Simulation summary

CuFeSc2O5 (R3m) was studied in r²SCAN+U, where its largest atomic magnetic moment equals 3.78 Bohr magnetons, its saturation magnetization equals 0.00 T and its energy of the lowest non-ferromagnetic order relative to the ferromagnetic state equals -240 meV per magnetic atom.

Ga7C (P1, No. 1) was studied in DFT-r2SCAN, where its net magnetization equals 0.00 μB per atom.

Within r²SCAN+rVV10, CuHg3AlO5 (P1, No. 1) is found to have a density of 8.88 g/cm^3, a decomposition energy ΔEd (compound minus competing phases) of 29 meV atom⁻¹ and a cohesion energy of 3.63 eV/atom.

CoGaSb2 (P21/c) was studied in r²SCAN+rVV10, where its volume equals 19.6 A^3/atom.

BiPtS3 (P4/nmm, No. 129) was studied in r²SCAN+rVV10, where its density equals 8.54 g/cm^3, its decomposition energy ΔEd (compound minus competing phases) equals 360 meV atom⁻¹, its cohesion energy equals 3.68 eV/atom and its D(EF) equals 0.35 per eV per atom.

Within DFT-r2SCAN, ReSi18(NH)9(NH2)N20 (P1, No. 1) is found to have a density of 3.03 g/cm^3 and a cohesion energy of 5.28 eV/atom.

AlTiN (P-3m1) was studied in DFT-r2SCAN (remark: the magnetic order is undecided), where its largest atomic magnetic moment equals 0.19 Bohr magnetons, its saturation magnetization equals 0.15 T, its magnitude of the spin polarization at the Fermi level equals 34 % and its energy of the lowest non-ferromagnetic order relative to the ferromagnetic state equals 2 meV per magnetic atom.

Within r²SCAN+rVV10, RhZn3As3 (C2/m, No. 12) is found to have an E_f of -0.18 eV/atom.

MgMn2MoO6 (P-1, No. 2) was studied in r²SCAN+U, where its volume equals 11.5 A^3/atom.

Within DFT-r2SCAN, TiNb4Te2S6 (P6_3/mmc, No. 194) is found to have a shear modulus of 62 GPa and a Young modulus of 146 GPa.

Ti2SnO4 (P21/c) was studied in r²SCAN+U+rVV10, where its largest atomic magnetic moment equals 0.67 Bohr magnetons, its saturation magnetization equals 0.00 T and its energy of the lowest non-ferromagnetic order relative to the ferromagnetic state equals -21 meV per magnetic atom.

Within DFT-r2SCAN, Y4ZrRh6Ge6 (Im-3m, No. 229) is found to have a density of 8.11 g/cm^3, a cohesion energy of 5.57 eV/atom and a D(EF) of 0.337 per eV per atom.

Within DFT-r2SCAN, a (100)-oriented CrMn2Co3B3 surface (Pmma, No. 51) is found to have an E_surf of 2.83 J m-2.

ZrNbWN5 (Pnma, No. 62) (compare: mixture) was studied in BEEF-vdW against the same mixture relaxed again, where its ΔE vs. competing-phase mixture (BEEF-vdW) equals 5 meV atom⁻¹.

pyrite-type NiSe2 (double counting: fixed, bands: r2scan, kelvin: 600) was studied in r²SCAN+DMFT at 600 K with a fixed double counting, where its magnetic-ion character at the poorer band edge in DMFT, set to 0 if gapless or if a wide band determines the gap equals 0.00 %.

Within DFT-r2SCAN, La2PdIrO6 (P-1, No. 2) is found to have a density of 8.25 g/cm^3, a decomposition energy ΔEd (compound minus competing phases) of 71 meV atom⁻¹ and a cohesion energy of 5.85 eV/atom.

Within DFT-r2SCAN, Mo3BN5 (Cm, No. 8) is found to have a volume of 10.9 A^3/atom.

Within DFT-r2SCAN, CaGe2Br6 (P-31m, No. 162) is found to have a calculated bandgap of 2.96 eV.

Zr3MoN5 (Cm, No. 8) was studied in DFT-r2SCAN, where its E_f equals -1.48 eV/atom.

Within r²SCAN+DMFT at 600 K with a fixed double counting, paramagnetic, Sc2Mo3Mn4Al3C6 (P-62m) (double counting: fixed, bands: r2scan, kelvin: 600) is found to have a DMFT bandgap Eg in the PM phase of 0.0 eV, a max. long-lived local moment mz (DMFT, PM phase) of 0.86 Bohr magnetons and a largest equal-time local moment along one axis in DMFT of 2.15 Bohr magnetons.

a (203)-oriented Li4Mn(PO4)P surface (P-42_1m, No. 113) was studied in DFT-r2SCAN (remark: perhaps lowered by a distortion), where its E_surf equals 0.87 J m-2.

FeSi3 (P4/nmm, No. 129) was studied in DFT-r2SCAN, where its E_f equals -0.04 eV/atom.

CoFe3V2O10 (C2, No. 5) was studied in r²SCAN+U, where its largest atomic magnetic moment equals 3.96 Bohr magnetons, its saturation magnetization equals 0.00 T and its energy of the lowest non-ferromagnetic order relative to the ferromagnetic state equals -75 meV per magnetic atom.

Within DFT-r2SCAN, a (100)-oriented Fe6CoPt surface (Pm-3, No. 200) is found to have an E_surf of 2.29 J m-2.